DFT results

r2SCAN meta-GGA run on reduced-density amorphous InGaZnO4 (ρ = 4.75 g cm⁻³), Ga atom (neighbours O at 1.76, 1.77 and 1.80 Å; nearest metal Ga at 3.07 Å; 2.54 Å from the defect) at an O vacancy (charge +2; the missing O was bonded to 1 In, 1 Ga and 1 Zn; nearest metals Zn at 1.9 Å, In at 2.2 Å, Ga at 2.5 Å, Ga at 3.2 Å and Ga at 3.3 Å) (remark: such values missed their lab check; a learned potential made the glass) finished: ⁷¹Ga quadrupolar coupling constant C_Q = 60.1 MHz, asymmetry parameter η of the electric field gradient tensor = 0.19